Computed values

Compound; System; Method; Remark; Result
Al substituting for Ga together with added F near the amorphous SiO2/amorphous InGaZnO4 interface (structural model 2); d_int = 4.1 Å (in a-InGaZnO4, from interface #1); TASK; "one site in one model; one charge is only metastable; the glass itself may hold the carrier; includes a wider rearrangement of the stack; involves a charge at which the stack's own anions bond to each other; the same calculation in HSE06 missed its lab check"; transition level above valence band of amorphous InGaZnO4 (+1/-1) -0.09 eV
an O vacancy with added N near the interface of amorphous Al2O3 on amorphous InGaZnO4; 0.7 Å into the amorphous InGaZnO4 from interface 2; HSE06 hybrid DFT; "one site in one model; the glass itself may hold the carrier; the passivant doesn't stay bonded at the defect; includes a wider rearrangement of the stack; an unsure charge correction; its depth differs with its charge; this method missed its lab check"; transition level above valence band of amorphous InGaZnO4 (+5/+1) 1.73 eV